Calculated properties

We ran r2SCAN on CaCrCoC2 [I-4m2, #119] (parallel spins) (remark: doubtful) and found that its maximum site-projected spin moment is 1.210 Bohr magnetons.

We ran MACE-MPA-0 (machine-learned potential) on RbLiIrCl6 [P312] and found that its heat of formation is -1.24 eV atom⁻¹.

We ran PBEsol on cubic Laves phase YCo2 (-1.6% isotropic strain within the (111) plane) and found that its magnetization M is 0.49 Bohr magnetons per atom. Experimentally, unstrained YCo2 (amorphous) has a saturation moment per atom of 1.07 μB (approximate, moment per Co atom).

When AgTlO2 [R-3m, #166] is calculated with PBEsol, the lowest q = 0 optical phonon frequency ν_opt (minus sign if imaginary) is 74.32 cm-1.